Computed values

crystal  theory  reaction enthalpy at 298 K [kJ/mol]
gas-phase abstraction Si(CH3)3(N(CH3)2) + Br → Si(CH2)(CH3)2(N(CH3)2) + HBr  PBE0-D3(BJ)//ωB97X-D3(BJ)  52.5